DFT results

SiGe (F-43m) with Tl on 6.25% of the Si sites (1.5×10²¹ cm⁻³), ordered alloy, periodic array of neutral dopants, at the undoped r2SCAN lattice, no spin-orbit coupling by LAK on r2SCAN geometries (remark: the same calculation in HSE06 missed its lab check) => computed shift in bandgap energy from the undoped to the doped crystal (host-like band edges) -0.272 eV
the reaction Ru(EtCp)2(g) + 19 H2(g) → Ru(s) + 14 CH4(g) by optB88-vdW//rev-vdW-DF2 (remark: this method missed its lab check, putting depositions too far uphill) => electronic energy change of the reaction, ΔE -14.11 eV, reaction free energy at 200 °C with each gas at 1 bar -8.84 eV, reaction free energy at 300 °C with each gas at 1 bar -8.31 eV, reaction free energy at 400 °C with each gas at 1 bar -7.71 eV
adsorbed PH3 on amorphous SiO2 at an OH coverage of 4.1 groups per nm², molecularly adsorbed at 0.69 per nm² by HSE06-D3//r2SCAN+rVV10 (remark: the same calculation in r2SCAN+rVV10 missed its lab check; one small patch, and a learned potential made the glass; the surface is metastable, as it has a lower form) => E_ads (negative for stable adsorption) -0.56 eV
clean p(2×2)-reconstructed Si(100) surface with asymmetric (buckled) dimers after uptake of 5.1 HCl/nm², periodic surface cell, 1.18 nm² in area by r2SCAN+rVV10 (remark: a rebuilt layer, which a real surface needn't reach) => mean net atomic charge (Bader) of added Cl with 1 Si neighbors -0.76 e, mean Cl-Si bond length for added Cl bonded to 1 Si 2.064 Å
the gas-phase dissociative ionization e⁻ + HfMe → Hf⁺ + CH3 + 2 e⁻ by PBE0-D3(BJ)//ωB97X-D3(BJ) (remark: not checked against measurements; an atom's spin-orbit lowering may be too small) => thermochemical reaction threshold ΔE(0 K) 9.53 eV
gaseous Re(O)Me, name: methyloxorhenium by ωB97M-V//ωB97X-D3(BJ) => ground-state multiplicity 3
gaseous ZnEt2(NMe3)⁺, doublet, cation of: diethyl(trimethylamine)zinc by ωB97X-D3(BJ) => highest Hirshfeld spin population on one ethyl ligand 0.73, Hirshfeld spin population on the trimethylamine ligand 0.02
β-Si3N4, point defect Ge_N, charge +2, spin 1/2, on the N site with 3 Si at a mean 1.73 Å, about C1 symmetry, nucleus: Si with 3 N at 1.70 to 1.71 Å and 1 Ge at 2.23 Å, 2.23 Å from the atom with the most spin by PBEsol on HSE06 geometries (remark: this charge is never the stable one; the isotropic part lacks core polarization) => Fermi-contact hyperfine coupling a for silicon-29 -11.5 MHz, axial component b of the ²⁹Si hyperfine tensor (A∥ = a + 2b) -3.58 MHz
H-terminated Ge(110), reaction SiCl2(g) + H* → SiHCl2* (insertion in a surface bond) at a surface Ge atom, slab model with a 1.36 nm² lateral cell by r2SCAN+rVV10 (remark: not checked against measurements) => E_a from the adsorbed state 0.66 eV, E_TS relative to separated reactants 0.02 eV, barrier for the reverse reaction 2.12 eV
a-InZnO (In:Zn = 1:3), O atom (bonded to 1 In and 3 Zn; 3.35 Å from the defect) at interstitial H (charge -1; as a hydroxyl; nearest metals Zn at 2.3 Å, Zn at 2.3 Å, Zn at 2.4 Å, Zn at 2.5 Å and Zn at 2.7 Å) by r2SCAN meta-GGA (remark: not checked against measurements; a learned potential made the glass; it may ionize in a larger cell; metals trap two of the electrons, and in HSE06 such forms are almost never as stable as charge +1; includes a lasting rearrangement of the glass; without the cell's charged background, about 0.2 eV higher per unit of positive charge; with the core hole its sign may differ) => initial-state O 1s core-level binding energy shift relative to the O average in the defect-free film -0.21 eV, O 1s binding energy shift in the initial-state approximation, relative to the same atom without the defect 0.03 eV
free-standing (0001) film of 4 cation layers cut from hexagonal (P-3m1) La2O3, indices in the a, b, c = 3.9, 3.9, 6.1 Å setting, adsorbate-free by HSE06 on r2SCAN+rVV10 geometries (remark: not checked against measurements) => surface energy (mean of both faces) 0.72 J m⁻², energy relative to the bulk hexagonal (P-3m1) phase 302.1 meV per cation, absolute value of the vacuum-level discontinuity across the film 0.00 eV
atomic H adsorbed on Ni/Si-terminated NiSi(111) precovered with 0.6 iPr-dad per nm², 1.54 nm² cell, iPr-dad: 1,4-diisopropyl-1,4-diazabutadiene by optB88-vdW//rev-vdW-DF2 (remark: the same calculation in rev-vdW-DF2 missed its lab check on clean surfaces; the clean surface's cell may differ in width) => adsorption energy penalty vs. the clean surface (positive = weaker binding) 0.00 eV
oxygen vacancy in amorphous In–Ga–Zn–O (In:Ga:Zn = 1:4:1), sample average, E_F set to the CBM, μ = ½E(O2) by HSE06 (relaxed in HSE06) (remark: a learned potential made the glass; not checked against measurements) => E_f at the most stable site (q = +2) 2.85 eV, E_f at the most stable site (q = 0) 2.58 eV
SiH3CH3 adsorbed on Cu(111) by detailed balance with unit sticking on r2SCAN+rVV10//rev-vdW-DF2 (remark: the same calculation in rev-vdW-DF2 missed its lab check on binding energies) => lg(k_des/s⁻¹) at T = 200 °C 7.9, lg(k_des/s⁻¹) at T = 300 °C 9.2, lg(k_des/s⁻¹) at T = 400 °C 10.1
gas-phase ion-pair formation e⁻ + Ni(MeCp)F → Ni(MeCp)⁺ + F⁻ + e⁻ by B2GP-PLYP-D3(BJ)//ωB97X-D3(BJ) (remark: not checked against measurements; a ground state's spin is unsure) => thermochemical reaction threshold ΔE(0 K) 8.52 eV
N-site Ni substitutional in a freestanding hexagonal BN sheet by r2SCAN+rVV10 => favored charge state with the Fermi energy at the gap centre 0.00 e
amorphous In-Ga oxide (In:Ga = 1:2), O atom (bonded to 3 Ga; 3.17 Å from the defect) at interstitial H (charge -1; as a hydroxyl; nearest metals In at 2.6 Å, In at 2.8 Å, Ga at 2.9 Å, Ga at 3.0 Å and Ga at 3.4 Å) by r2SCAN meta-GGA (remark: such values missed their lab check; a learned potential made the glass; metals trap two of the electrons, and in HSE06 such forms are almost never as stable as charge +1) => NQCC C_Q for ¹⁷O 2.99 MHz, quadrupolar asymmetry parameter η_Q 0.14
gas-phase dissociation MoCl2(OMe) → MoCl(OMe) + Cl by B2GP-PLYP-D3(BJ)//ωB97X-D3(BJ) (remark: not checked against measurements) => bond dissociation energy at 0 K 4.26 eV
clean (111) surface of Rh, reaction F* + BF2* → BF3 (ligand's removal by a reducing agent's fragment; following BF3 → BF2* + F*; the grafted B is bonded to two Rh of the surface), slab model with a 0.99 nm² lateral cell by r2SCAN+rVV10 (remark: not checked against measurements; r2SCAN+rVV10's magnetism here may be an artefact) => activation barrier 0.14 eV, backward barrier from the adsorbed products 0.98 eV, energetic span of the reaction path, desorption included (largest rise from any state to a later one) 0.36 eV
the aqueous equilibrium [Cu(H2O)6]²⁺ + CO3²⁻ ⇌ [Cu(CO3)(H2O)4] + 2 H2O, ligand, in any protonation state: carbonate by r2SCAN-D4/SMD//B3LYP-D4 with 12 explicit outer waters (remark: the same calculation in ωB97M-V/SMD missed its lab check; the method's mean absolute error on like measurements is 1.9 log units) => log10 of the complex formation constant at 25 °C 13.0
gas-phase dissociative ionization e⁻ + MoO2Cl(OiPr) → MoO2Cl + OiPr⁺ (rearranged) + 2 e⁻ by B2GP-PLYP-D3(BJ)//ωB97X-D3(BJ) (remark: not checked against measurements) => thermochemical reaction threshold ΔE(0 K) 10.13 eV
initially bare amorphous HfO2, after replacing 2.5 O per nm² by 2 Cl each, 1.20 nm² cell by r2SCAN+rVV10 (remark: a rebuilt layer, which a real surface needn't reach; one patch of a glass that a learned potential made) => initial mean Bader charge of surface Hf later bonded to 1 added Cl 2.67 e, average Bader charge on surface Hf atoms with 1 added Cl, after surface modification 2.67 e, mean d(Hf–O) of intact back bonds, pre-modification, surface Hf receiving 1 added Cl 2.148 Å, mean bond distance from surface Hf carrying 1 added Cl to its back-bonded O neighbors, intact bonds, after modification 2.137 Å
polar Pca2₁ phase of ZrO2 with 9.38 cat.% Ge, relaxed lattice parameters and positions (zero stress), one Zr29Ge3O64 SQS, no configurational averaging by DFT-LDA (remark: not checked against measurements) => mean optical dielectric constant 5.41
4H-SiC(0001) with all other sites capped by H, reaction SiH2Cl2(g) → SiHCl2* + H* (dissociative adsorption) at two neighbouring top atoms (bare Si and bare Si), slab model with a 0.98 nm² lateral cell by rev-vdW-DF2//r2SCAN+rVV10 (remark: not checked against measurements; its electronic state is in doubt) => E_rxn (product vs. separated reactants) -2.84 eV
amorphous InGaZnO4 (cooled at 270 K/ps), O atom (neighbours Ga at 1.88 Å (which has 4 O), Zn at 1.98 Å (4 O), In at 2.11 Å (5 O)), defect-free, quenched sample 7 by LAK ΔSCF on r2SCAN geometries (remark: not checked against measurements; a learned potential made the glass) => O 1s core-level binding energy shift relative to the O average in the defect-free film -0.04 eV
MoSSe/MoSe2 heterobilayer with AbA CbC stacking (top layer S-Mo-Se from the bottom up), sites labeled bottom to top, uppercase for anions and lowercase for cations, strained to the same lattice parameter by rev-vdW-DF2 with spin-orbit coupling (remark: not checked against measurements) => computed band gap E_g 0.77 eV
amorphous In-Ga-Zn-O (In:Ga:Zn = 3:1:1), O atom (bonded to 3 In; 3.05 Å from the defect) at an O vacancy (charge +2; the missing O was bonded to 4 In; nearest metals In at 2.3 Å, In at 2.4 Å, In at 2.5 Å, In at 2.6 Å and In at 3.6 Å) by LAK on r2SCAN geometries (remark: such values missed their lab check; a learned potential made the glass) => NQCC C_Q for ¹⁷O 4.80 MHz
OH-terminated amorphous Al2O3 (7.2 OH nm⁻²), surface O atom (bonded to H and 2 Al; donating an H bond to O; 2.5 Å below the adsorbate-free surface's top heavy atom) beside intact adsorbed SiH3Cl, θ = 0.90 nm⁻² by r2SCAN ΔSCF on r2SCAN+rVV10 geometries (remark: its lab check passed, but had no case like this; one small patch, and a learned potential made the glass; the surface is metastable, as it has a lower form; a bond of the surface opens) => O 1s core-level binding energy (CLBE, from the surface's pre-adsorption vacuum level, aligned to one measured peak) 537.95 eV, ΔBE(O 1s) vs. the substrate peak 1.91 eV, initial-state component of the O 1s binding energy shift with respect to the substrate line 1.39 eV, final-state relaxation term in BE(O 1s) − BE(substrate O 1s) 0.52 eV
amorphous In-Ga-Zn-O (In:Ga:Zn = 2:1:1), In atom (neighbours O at 2.08, 2.11, 2.11, 2.14 and 2.34 Å; nearest metal In at 3.30 Å; 2.76 Å from the defect) at interstitial H (charge +1; as a hydroxyl; nearest metals Ga at 2.4 Å, In at 2.7 Å, In at 2.8 Å, Ga at 2.9 Å and Zn at 3.0 Å) by HSE06 ΔSCF on r2SCAN geometries (remark: not checked against measurements; a learned potential made the glass; without the cell's charged background, about 0.2 eV higher per unit of positive charge) => In 3d core-level binding energy shift relative to the In average in the defect-free film 0.01 eV
the reaction CH3CHC* → CH2CHC* + H* on Mo/N-terminated β-Mo2N(001) by rev-vdW-DF2 => r(C···H) of the scissile bond in the transition structure 1.51 Å, magnitude of the imaginary frequency at the transition state in the rigid-slab approximation 857 cm⁻¹, net Bader charge of the adsorbate at the transition state -1.14 e, ZPE difference between transition state and initial state -0.15 eV
bare platinum(111), MoCl5 adsorbed on a full inhibitor layer of 3-hexyne (bound by hexyne → C6H9* + ½ H2; 3.0 per nm²), 1.67 nm² slab cell, gas phase at 10 Pa by transition-state theory on r2SCAN+rVV10 (remark: not checked against measurements; each molecule is taken to wait as the bound ion; the adsorbed precursor is ionized, so this holds only at about one per cell; with estimated vibrations) => log10 of the equilibrium site occupancy (fraction of sites) by the intact molecule at 400 °C, neglecting reactions -1.2
otherwise clean Si(001)-2×1 with one P atom in the nearest like top site not bonded to the site, reaction SiH2* → SiH* + H* (decomposition of an adsorbed fragment; the group's H moves to a surface Si atom that is two bonds from its site) bridging the two atoms of one dimer (Si and Si), slab model with a 2.36 nm² lateral cell by r2SCAN+rVV10 => length of the newly formed H-Si bond in the product 1.49 Å